[DFT-r2SCAN] NiGaO3 (P63/mmc): formation energy = -1.5 eV/atom
[DFT (LDA)] Nb2Co3Ir (#166) (remark: doubtful: it includes the strain energy of another functional's geometry): formation energy = -0.3 eV/atom
[TM] Cs3NbSe2Te2 (#42) (remark: doubtful: it includes the strain energy of another functional's geometry): formation energy = -1.0 eV/atom
[DFT-r2SCAN] NaNiF3 (#221): formation energy = -2.5 eV/atom